DFT results

Compound & Space group & System & Functional & Remark & Result \\
\hline
sulvanite-type copper tantalum sulfide & - & Zn substitutional on Cu, 16.7% Zn doping & GGA-PBEsol & doubtful & doped-site bond distance d$_{avg}$, averaged over the 4 nearest neighbours 2.391 Å \\
InGaBAs3 & P3m1 & Se substituting for As (next to 3 B and 1 Ga), 1 in 12 & GGA-PBE & - & doped-site bond distance d$_{avg}$, averaged over the 4 nearest neighbours 2.808 Å; volumetric strain based on volume per atom 5.863 % \\
BaFe$_{2}$S$_{4}$ & P6$_{3}$, hexagonal & Zn substitutional on Fe, site fraction 1/8 & GGA-PBEsol & - & doped-site bond distance d$_{avg}$, averaged over the 4 nearest neighbours 2.292 Å \\
TiSiO4 & F-43m & Sb substituting for Ti, 1 in 4 & GGA-PBEsol & - & doped-site bond distance d$_{avg}$, averaged over the 4 nearest neighbours 1.978 Å \\